First-principles data

an O vacancy with added 2 Cl near the interface of amorphous Al2O3 on amorphous InGaZnO4, 0.2 Å into the amorphous InGaZnO4 from interface 1
functional: r²SCAN
remark: one site in one model; a lower structure may be missing; its depth differs with its charge; not checked against measurements
−ΔE for the capture of 2 free Cl atoms, with q = +2 before and after capture: 2.33 eV
E_b relative to 2 free Cl atoms (positive if bound), E_F at the VBM of a-InGaZnO4: 2.33 eV